DFT results

Crystal, System, Functional, Remark, Thermochemical threshold energy at 0 K [eV]
the gas-phase dissociative electron attachment e⁻ + CaBr2 → CaBr⁻ + Br, -, B2GP-PLYP-D3(BJ)//ωB97X-D3(BJ), not checked against measurements, 3.02
the gas-phase ion-pair formation e⁻ + InH2(OH) → InH(OH)⁺ + H⁻ + e⁻, -, CCSD(T)//ωB97X-D3(BJ), not checked against measurements, 9.34
electron-attachment-induced fragmentation of vapor-phase GeHFCl2 into GeFCl2⁻ and neutral H, -, B2GP-PLYP-D3(BJ)//ωB97X-D3(BJ), not checked against measurements, -0.44
the gas-phase dissociative electron attachment e⁻ + GeFCl → GeF + Cl⁻, -, CCSD(T)//ωB97X-D3(BJ), not checked against measurements, 0.67
gas-phase ion-pair formation e⁻ + ZrH(NHMe)3 → ZrH(NHMe)2⁺ + NHMe⁻ + e⁻, -, ωB97M-V//ωB97X-D3(BJ), not checked against measurements, 9.60
electron-attachment-induced fragmentation of vapor-phase CHI2 into CI2⁻ and neutral H, -, PBE0-D3(BJ)//ωB97X-D3(BJ), not checked against measurements, 1.63
the gas-phase dissociative ionization e⁻ + Al(acac)2 → Al(acac) + acac⁺ (rearranged) + 2 e⁻, acac: acetylacetonato, PBE0-D3(BJ)//ωB97X-D3(BJ), not checked against measurements, 13.15
electron-attachment-induced fragmentation of vapor-phase CoI(CO)2 into Co(CO)2⁻ and neutral I, -, PBE0-D3(BJ)//ωB97X-D3(BJ), not checked against measurements; a ground state's spin is unsure, 1.94
CoCl2⁺ formation from gas-phase CoOCl2 (e⁻ + CoOCl2 → CoCl2⁺ + O + 2e⁻), -, r2SCAN-D4//ωB97X-D3(BJ), not checked against measurements, 12.84
GeF2(OH)⁺ formation from gas-phase GeF3(OH) (e⁻ + GeF3(OH) → GeF2(OH)⁺ + F + 2e⁻), -, B2GP-PLYP-D3(BJ)//ωB97X-D3(BJ), not checked against measurements, 14.53
gas-phase ion-pair formation e⁻ + Si(O)MeF → SiMeF⁺ + O⁻ + e⁻, -, PBE0-D3(BJ)//ωB97X-D3(BJ), not checked against measurements, 13.38
the gas-phase dissociative electron attachment e⁻ + W(tBu)Cl5 → WCl5 + tBu⁻, -, r2SCAN-D4//ωB97X-D3(BJ), not checked against measurements, 0.75
electron ionization of gaseous HfF(NH2) with neutral loss of HfF to leave NH2⁺ and 2 free electrons, -, ωB97M-V//ωB97X-D3(BJ), not checked against measurements; the spin-orbit correction may lower a closed shell slightly too much, 15.49
the gas-phase dissociative electron attachment e⁻ + ZnMe(hmds) → ZnMe⁻ + hmds, hmds: bis(trimethylsilyl)amido, B2GP-PLYP-D3(BJ)//ωB97X-D3(BJ), not checked against measurements, 3.41
electron attachment to an isolated IrO(OH)2 molecule with dissociation into neutral IrO(OH) and the OH⁻ anion, -, CCSD(T)//ωB97X-D3(BJ), not checked against measurements, 0.97
gas-phase dissociative electron attachment e⁻ + NEt3 → CH3CH2N(CH2)CH2CH3⁻ + CH3, parent molecule: triethylamine, ωB97M-V//ωB97X-D3(BJ), not checked against measurements, 3.57